Computed values

HfScSr2O6 (C2/m) by HSE06 -> computed gap of one spin 6.19 eV
RhAg7F12 (R-3) by HSE06 -> computed gap of one spin 2.96 eV